Crystal & Space group & System & Functional & Remark & b(¹⁹⁵Pt) (A$_∥$ = a$_{iso}$ + 2b) [MHz] \\
\hline
diamond cubic Si & Fd-3m & Pt on Si's site next to Te on Si's site, charge +1, spin 1/2, about Cs symmetry, nucleus: Pt with 3 Si at 2.32 to 2.33 Å and 1 Te at 2.59 Å, part of the defect and with the most spin & HSE & transition-metal guests' couplings missed their lab check; the orbital term is left out, and may be large & 298 \\
4H-SiC & P63mc & Pt on Si's site, 4H polytype, charge 0, spin 1, on the hexagonal site of Si, about Cs symmetry, nucleus: Pt with 4 C at 2.03 to 2.09 Å, part of the defect and with the most spin & r2SCAN on HSE06 geometries & transition-metal guests' couplings missed their lab check; the ground state is unsure; the orbital term is left out, and may be large; in a test radical the isotropic part was over 25% off the all-electron value & -138 \\